Computed values

[r2SCAN with half a core hole] a-InGaZnO4 at a low density of 5.53 g/cm³, O atom (neighbours Ga at 1.86 Å (which has 4 O), In at 2.20 Å (6 O), In at 2.22 Å (5 O), In at 2.29 Å (5 O)), no defects, quench #1, broadening = 1 eV, energy calibrated to expt. ZnO peak (remark: such values missed their lab check; a learned potential made the glass): onset of the O K-edge absorption (where the cross-section reaches 0.25 Mb) = 531.81 eV, centroid of the O K-edge absorption (over 528 to 548 eV) = 538.83 eV, peak energy of the O K-edge absorption (1st of 2 peaks) = 533.7 eV, peak energy of the O K-edge absorption (2nd of 2 peaks) = 540.3 eV